Computed values

- HfO2 [Pca21], interstitial Au: r2SCAN with HSE06 band edges (remark: a lower state may be missing; the carriers may be the host's own) zero-phonon line (ZPL) for electron capture at q = 0 3.06 eV, E_rel (e⁻ capture at q = 0) 1.09 eV, avg. phonon energy (e⁻ capture at q = 0) 59 meV, classical electron capture barrier ΔEb (initial charge 0) 0.89 eV, emission FWHM at room temperature for electron capture in charge state 0 0.66 eV
- β-Si3N4, cerium replacing silicon (Ce_Si): HSE06 hybrid DFT (remark: not checked against measurements) zero-phonon line (ZPL) for hole capture at q = -1 3.05 eV, Franck–Condon shift for hole capture at charge -1 0.73 eV, mean phonon energy ħω for hole capture at q = -1 101 meV, S (Huang–Rhys, lower bound) for h⁺ capture at q = -1 7.2, classical NMP hole-capture barrier (initial charge state -1) 1.84 eV, peak emission energy Eem for hole capture at charge -1 (if radiative) 2.32 eV
- h-BN [P63/mmc], Ni on B's site: r2SCAN+rVV10 with HSE06 band edges (remark: this method missed its lab check on levels) zero-phonon line (ZPL) for electron capture at q = 0 2.78 eV, E_rel (e⁻ capture at q = 0) 0.38 eV, avg. phonon energy (e⁻ capture at q = 0) 123 meV, classical electron capture barrier ΔEb (initial charge 0) 3.83 eV, emission FWHM at room temperature for electron capture in charge state 0 0.51 eV
- rutile MgF2 [P42/mnm], Hf on Mg's site: HSE06 hybrid DFT zero-phonon line (ZPL) for hole capture at q = +1 6.07 eV, Franck–Condon shift for hole capture at charge +1 1.62 eV, mean phonon energy ħω for hole capture at q = +1 63 meV, S (Huang–Rhys, lower bound) for h⁺ capture at q = +1 25.8, classical NMP hole-capture barrier (initial charge state +1) 3.06 eV, peak emission energy Eem for hole capture at charge +1 (if radiative) 4.45 eV